Crystal; Symmetry; Functional; Remark; Energy of mixing from Ag2GeSeTe2 and Ag2SiSeTe2 in the Cmc21 structure [meV/atom]
Ag₄SiGeSe₂Te₄; Cm, No. 8; LC-ωPBE; doubtful: it includes the strain energy of another functional's geometry; -0.428